Simulation summary

thermal ALD of HfSi on Si-terminated HfSi(210) (axes b < c < a) from HfCp2Cl2, then SiHCl3, then H2, doses: 10 Pa for 2 s then 100 Pa for 10 s then 100 Pa for 10 s, with 5 s purges by a mean-field microkinetic model on rev-vdW-DF2 (worse than guessing on published processes) (remark: this model missed its lab check; the model has no sink for the precursor's carbon, so any that stays limits growth; some by-products' volatility is assumed; no growth of HfSi, with solid HfC favoured; that may be false, as this functional puts deposition too far uphill) → net Hf growth per cycle (300 °C) 0.00 atoms/nm², net Si growth per cycle (300 °C) 0.00 atoms/nm²